## WNiCu2 [P4mm]
DFT-r2SCAN results
E_form: 0.1 eV/atom

## HfTiSi [P4/nmm]
mBEEF results
remark: doubtful: it includes the strain energy of another functional's geometry
E_form: -0.7 eV/atom

## Nb2Sn [Cmmm]
DFT-r2SCAN results
E_form: -0.1 eV/atom

## AsP3Te6 [Pm]
rVV10 results
compression modulus: 30 GPa